Calculated properties

According to BLYP, rhombohedral Mg2PtZn3 (R-3m, No. 166) has a density of states within about 0.2 eV of the Fermi energy of 0.263 states/eV per atom.
At the GGA-PBEsol level, InBSb2 (P-4m2) (+0.8% uniaxial strain along [001]) (remark: doubtful) shows a phonon-limited basal-plane resistivity at 300 K of 79.55 μΩ·cm, a phonon resistivity ρph parallel to c at T = 300 K of 86.24 μΩ·cm, an electron-phonon coupling parameter of 0.179 and an electronic mean free path at T = 300 K of 11.67 nm.
According to GAM, triclinic As3P5Re2 (P1, No. 1) (remark: without LO-TO splitting) has a maximum zone-center phonon frequency (no LO-TO splitting) of 482 cm⁻¹.
According to r²SCAN, ZnCd2Al3Bi3S3 (Cm) has a ΔHf of -0.4 eV atom⁻¹.
At the HISS level, triclinic HfO6Pb2Zr (P1, No. 1) shows a calculated direct band gap of 4.468 eV.
At the LDA level, hexagonal GaMgSc (P6_3/mmc, No. 194) shows a density of states within about 0.2 eV of the Fermi energy of 0.257 states/eV per atom.
According to MACE-MPA-0 (machine-learned potential), trigonal Br6InRbSn (P312, No. 149) (remark: without LO-TO splitting) has a maximum zone-center phonon frequency (no LO-TO splitting) of 170 cm⁻¹.
According to GGA-PBEsol, orthorhombic InZr5 (Cmmm, No. 65) has a ΔHf of -0.2 eV atom⁻¹.